Computed values

[r²SCAN] LiCa2NiN2 (212) surface (No. 136) (remark: may be polar): E_surf = 1.13 J/m2
[PBEsol+DMFT at 600 K with a fixed double counting, paramagnetic] LiTi2Te4 (R-3m), double counting: fixed, bands: pbesol, kelvin: 600: band gap of the paramagnetic state from DMFT = 0.0 eV, DMFT mass enhancement 1/Z = 1.45, DMFT Sommerfeld coefficient C_el/T per formula unit = 27.3 mJ/(mol K²), largest persistent on-site moment along one axis in the paramagnetic DMFT solution = 0.50 μB, maximum instantaneous local moment along a single axis (DMFT) = 1.59 μB
[r²SCAN] ReFe4 (No. 139): B_0 = 219 GPa
[r²SCAN] RbTc4O8 (No. 87): net magnetic moment μ = 0.00 μB/atom